First-principles data

r2SCAN gives Sn_Ge in GeSi₄ (space group #141) (1 in 10) a cell parameter a of 3.887 angstrom, a lattice parameter c of 27.49 angstrom, a mean dopant-site bond length (CN = 4) of 2.535 angstrom and a ΔV_atom/V_atom of 0.975 %.
PBEsol predicts that Fe_V in Zr₂VCN₂ (space group #156) (1 in 4) has a cell parameter a of 3.181 angstrom, a lattice parameter c of 7.509 angstrom, a mean dopant-site bond length (CN = 6) of 2.183 angstrom and a ΔV_atom/V_atom of 0.754 %.